First-principles data

NiPtF6 [R-3, No. 148] by SevenNet-0 (machine-learned potential) -> bulk modulus B 42 GPa
K2AgAuTe2 [P-6m2, No. 187] by DFT-r2SCAN -> bulk modulus B 29 GPa